We ran r²SCAN on Ti substituting for Sc at the coincidence interface of Al3Sc(111) with Ti(0001) (most stable site, one solute atom per 0.87 nm², matched at 1:4 surface cells, rotated by 0°, Ti strained by -1.6% and -1.6%) (remark: an idealized interface, with no sites tried inside the Ti) and found that its distance between the titanium solute and its closest aluminum neighbor is 2.78 Å, its smallest Ti-Ti spacing around the solute, measured from the solute atom is 2.99 Å, its Hirshfeld-projected local moment on the Ti impurity atom is 0.00 μB and its Voronoi cell volume of the Ti solute is 16.7 Å³.
When Ti replacing Cu at the coincident-site interface formed by Al-terminated θ-CuAl2(001) and O-terminated α-quartz SiO2(0001) (lowest-energy site, one solute atom per 1.08 nm², 3:5 surface unit cell match, twist angle 15°, SiO2 strain 3.5% and -0.4%) is calculated with r²SCAN (remark: an idealized interface, with no sites tried inside the SiO2; the partner has distorted), the distance between the titanium solute and its closest aluminum neighbor is 2.62 Å, the distance between the titanium solute and its closest copper neighbor is 2.75 Å, the distance between the titanium solute and its closest oxygen neighbor is 3.39 Å, the Hirshfeld-projected local moment on the Ti impurity atom is 0.00 μB and the Voronoi cell volume of the Ti solute is 18.0 Å³.